Simulation summary

## AlInN2 (space group No. 8)
r2SCAN meta-GGA results
shortest distance from In to another atom: 2.111 Å